First-principles data

beta-B2O3 in Cmc2_1, Ge_{B}, in the growth limit that most favours this defect by r²SCAN with HSE06 band edges (remark: further charges may be stable) → formation energy at the VBM for charge state +1 -1.08 eV
Al11O15N in P1, Al on N's site, in the growth that favours it most by r²SCAN with HSE06 band edges → formation energy at the VBM for charge state +3 -7.29 eV
GaNbO4 in C2/m, V_{Nb}, in the growth limit that most favours this defect by r²SCAN with HSE06 band edges (remark: further charges may be stable) → formation energy at the VBM for charge state +3 3.20 eV, formation energy at the VBM for charge state +2 4.77 eV, formation energy at the VBM for charge state +1 5.68 eV, formation energy at the VBM for charge state 0 6.74 eV, formation energy at the VBM for charge state -1 8.76 eV, formation energy at the VBM for charge state -2 11.72 eV
scheelite SrWO4 in I41/a, Sr on W's site, in the growth that favours it most by r²SCAN with HSE06 band edges → formation energy at the VBM for charge state 0 5.46 eV, formation energy at the VBM for charge state -1 7.58 eV
alpha-Ga2O3, Cl_{O}, in the growth limit that most favours this defect by r²SCAN with HSE06 band edges (remark: further charges may be stable) → formation energy at the VBM for charge state +1 -0.71 eV
alpha-CaSiO3 in C2/c, V_{O}, Wyckoff site 8f, x = 0.15, y = 0.15, z = 0.19, optimal growth conditions for forming this defect by r²SCAN with HSE06 band edges (remark: further charges may be stable) → formation energy at the VBM for charge state +2 -4.10 eV
ZnMoTeO6 in P2_12_12, Nb_{Mo}, in the growth limit that most favours this defect by r²SCAN+rVV10 with HSE06 band edges → formation energy at the VBM for charge state -1 3.25 eV
Li8PbO6 in R-3, O_{i}, in the growth limit that most favours this defect by r²SCAN with HSE06 band edges → formation energy at the VBM for charge state +2 0.66 eV
Tb3ONSe2 in C2/m, S_{N}, in the growth limit that most favours this defect by r²SCAN with HSE06 band edges (remark: further charges may be stable) → formation energy at the VBM for charge state +1 -1.50 eV, formation energy at the VBM for charge state 0 1.37 eV
Bi2Al4O9 in Pbam, Fe_{Al}, 4e site, x = 0, y = 0, z = 0.26, in the growth limit that most favours the defect by r²SCAN with HSE06 band edges → formation energy at the VBM for charge state +2 -1.77 eV, formation energy at the VBM for charge state +1 -1.03 eV, formation energy at the VBM for charge state 0 0.35 eV
BaGeO3 in P212121, As on Ge's site, in the growth that favours it most by r²SCAN with HSE06 band edges → formation energy at the VBM for charge state 0 2.01 eV
In6MoO12 in R-3, O_{i}, in the growth limit that most favours this defect by r²SCAN with HSE06 band edges → formation energy at the VBM for charge state +1 0.94 eV